Computed values

At the GGA-PBEsol level, CdZrO3 (space group R-3c) shows a wavenumber of the lowest-lying optical phonon at the Brillouin zone centre (negative if imaginary) of -82.58 cm-1.
According to GGA-PBEsol, TiTaNiSi<sub>5</sub> (space group P4/mmm, no. 123) has a density of states N(E) averaged over approximately E<sub>F</sub> ± 0.2 eV of 0.602 states/eV per atom.
According to r²SCAN, CdAlNO (space group Pmc2<sub>1</sub>, no. 26) (in the unit cell of ZnAlNO) has an electron effective mass m* of 0.28 m0.
According to r²SCAN, NpPt<sub>2</sub>Ge<sub>2</sub> (space group I4/mmm, no. 139) (remark: not the ground state; doubtful: it relaxed to a cell whose proportions differ from the given one's by over 8%) has a wavenumber of the lowest-lying optical phonon at the Brillouin zone centre (negative if imaginary) of -49.35 cm-1.